| Compound | System | Method | Closest Al-Si approach [Å] | Closest Al-Ti approach [Å] | Bader charge of the Al solute [e] | Δδ_n (normal expansion, relative to clean GB) [Å] |
|---|---|---|---|---|---|---|
| Al substituting for Ti at the (131) twin boundary in C54 TiSi2 | 1.37 solute atoms per nm², with a the shortest axis and c the longest | r2SCAN meta-GGA | 2.54 | 2.95 | 1.82 | 0.06 |